Calculated properties

PBE0-D3(BJ)//ωB97X-D3(BJ) run on gaseous TaCl5(NCMe), name: (acetonitrile)pentachlorotantalum (remark: not checked against measurements; the ion may have a lower form) finished: adiabatic electron affinity = 2.07 eV
B2GP-PLYP-D3(BJ)//ωB97X-D3(BJ) run on gaseous TaCl2(OH), name: dichloro(hydroxo)tantalum (remark: not checked against measurements; a ground state's spin is unsure) finished: adiabatic electron affinity (the anion is rearranged) = 0.97 eV